DFT results

Task: estimate the r²SCAN result for TiCsON in Pca2$_1$.
Answer: electron mass (along c) 0.83 m_e and electron mass (along a) 1.1 m_e

Q: What does r2SCAN+rVV10 give for C$_{12}$H$_9$N$_2$O$_5$PV in P2$_1$/m?
A: The electron mass (at 16° from [10−1]) is 1.6 m_e, the electron mass (at 15° from [101]) is 3.0 m_e and the electron mass (along b) is 3.7 m_e.

Q: What does r2SCAN+rVV10 give for AgHP2O6 in C2/c?
A: The electron mass (along a) is 0.64 m_e, the electron mass (along b) is 1.1 m_e and the electron mass (normal to the ab plane) is 1.2 m_e.

Task: estimate the r2SCAN+U result for WCoSrBaO$_6$ in R3m.
Answer: electron mass (in the ab plane) 1.8 m_e and electron mass (along c) 2.1 m_e

Q: What does r²SCAN give for SnAlCsF$_6$ in Cm?
A: The electron mass (along c) is 0.77 m_e, the electron mass (along b) is 1.1 m_e and the electron mass (along a) is 1.2 m_e.

Q: What does r2SCAN+U give for URb$_2$SCl$_5$ in I4mm?
A: The electron mass (in the ab plane) is 5.0 m_e.

Task: estimate the r²SCAN result for Ba2IF3 in P-3m1.
Answer: electron mass (in the ab plane) 0.45 m_e and electron mass (along c) 0.80 m_e

Q: What does r2SCAN+rVV10 give for C$_{20}$H$_{20}$Cl$_4$CuN$_{14}$ in P-1?
A: The electron mass (along a) is 6.8 m_e.

Q: What does r2SCAN+rVV10 give for TiY$_3$Rb$_3$Se$_8$ in R-3m?
A: The electron mass (in the ab plane) is 1.6 m_e and the electron mass (along c) is 6.1 m_e.

Task: estimate the r2SCAN+rVV10 result for PtPbO₄ in C2/m.
Answer: electron mass (at 2° from [101]) 0.60 m_e, electron mass (along b) 1.0 m_e and electron mass (at 22° from c) 1.6 m_e

Q: What does r2SCAN+rVV10 give for niobium pentachloride in P2$_1$/c?
A: The electron mass (at 3° from the normal to the bc plane) is 16 m_e and the electron mass (along b) is 24 m_e.

Q: What does r²SCAN give for ThLi$_2$K$_2$O$_4$ in C2/m?
A: The electron mass (at 3° from c) is 0.50 m_e, the electron mass (along b) is 0.57 m_e and the electron mass (at 3° from the normal to the bc plane) is 0.65 m_e.

Q: What does r²SCAN give for TcAg$_2$F$_6$ in P4$_2$/mnm?
A: The electron mass (in the ab plane) is 7.5 m_e and the electron mass (along c) is 2.7 m_e.

Task: estimate the r²SCAN result for SrCuBe2F8 in C2/m.
Answer: electron mass (along b) 15 m_e

Q: What does r2SCAN+rVV10 give for AgCeTeS in R-3m?
A: The electron mass (in the ab plane) is 4.6 m_e and the electron mass (along c) is 23 m_e.

Q: What does r2SCAN+rVV10 give for C12H8CuIN2 in P-1?
A: The electron mass (at 2° from b) is 1.4 m_e, the electron mass (at 19° from c) is 6.3 m_e and the electron mass (at 17° from the normal to the bc plane) is 11 m_e.

Task: estimate the r2SCAN+U result for PuMn$_2$O$_6$ in Pnnm.
Answer: electron mass (along a) 0.33 m_e, electron mass (along b) 1.4 m_e and electron mass (along c) 16 m_e

Q: What does r2SCAN+U give for tavorite-type LiMnPO$_4$F?
A: The electron mass (at 21° from [01−1]) is 1.4 m_e and the electron mass (at 8° from [1−1−1]) is 6.7 m_e.

Q: What does r²SCAN give for Pb$_2$RbP$_5$O$_{15}$ in Pc?
A: The electron mass (at 18° from the normal to the ab plane) is 0.83 m_e, the electron mass (at 18° from a) is 1.1 m_e and the electron mass (along b) is 2.5 m_e.

Q: What does r2SCAN+rVV10 give for Tl3Sr2PaS6 in C2/m?
A: The electron mass (along b) is 23 m_e, the electron mass (at 2° from a) is 24 m_e and the electron mass (at 2° from the normal to the ab plane) is 38 m_e.

Task: estimate the r²SCAN result for Al$_2$Si$_2$O$_7$ in C2/c.
Answer: electron mass (at 9° from a) 0.44 m_e, electron mass (along b) 0.45 m_e and electron mass (at 9° from the normal to the ab plane) 0.45 m_e

Task: estimate the r2SCAN+rVV10 result for Sb3AsS6 in Cmc21.
Answer: electron mass (along a) 0.51 m_e, electron mass (along c) 1.0 m_e and electron mass (along b) 3.8 m_e

Task: estimate the r2SCAN+rVV10 result for C$_4$H$_3$BrN$_2$O in P2$_1$/c.
Answer: electron mass (at 12° from a) 1.9 m_e, electron mass (at 12° from the normal to the ab plane) 11 m_e and electron mass (along b) 15 m_e

Q: What does r²SCAN give for beta-niobium oxyphosphate in Pnma?
A: The electron mass (along b) is 0.35 m_e, the electron mass (along c) is 24 m_e and the electron mass (along a) is 38 m_e.

Q: What does r²SCAN give for Rb2LiCoH6 in P-3m1?
A: The electron mass (in the ab plane) is 2.0 m_e and the electron mass (along c) is 1.1 m_e.

Task: estimate the r2SCAN+rVV10 result for C$_{19}$H$_{13}$BF$_2$N$_2$O$_2$ in Cc.
Answer: electron mass (at 8° from the normal to the bc plane) 2.6 m_e, electron mass (along b) 5.8 m_e and electron mass (at 8° from c) 21 m_e

Q: What does r2SCAN+rVV10 give for indium(III) selenide in C2/m?
A: The electron mass (at 7° from the normal to the bc plane) is 0.31 m_e, the electron mass (at 7° from c) is 0.68 m_e and the electron mass (along b) is 1.2 m_e.
Experimentally, In2Se3 (phase not stated) has an electron mass of 0.24 m_e.

Q: What does r²SCAN give for Ca9B2C4Cl8 in Cmcm?
A: The electron mass (along a) is 0.73 m_e, the electron mass (along c) is 0.92 m_e and the electron mass (along b) is 1.1 m_e.

Q: What does r2SCAN+rVV10 give for C10H13ClN3O3P in P-1?
A: The electron mass (at 4° from [1−10]) is 3.5 m_e and the electron mass (at 10° from [110]) is 28 m_e.

Q: What does r2SCAN+rVV10 give for C$_{36}$H$_{34}$O$_4$ in P-1?
A: The electron mass (at 32° from [111]) is 0.64 m_e, the electron mass (at 15° from b) is 3.2 m_e and the electron mass (at 25° from [10−1]) is 4.5 m_e.

Task: estimate the r2SCAN+rVV10 result for Ba9As4S15 in R3m.
Answer: electron mass (in the ab plane) 1.9 m_e and electron mass (along c) 0.90 m_e

Task: estimate the r2SCAN+rVV10 result for FrAgO in I4/mmm.
Answer: electron mass (in the ab plane) 0.31 m_e and electron mass (along c) 2.7 m_e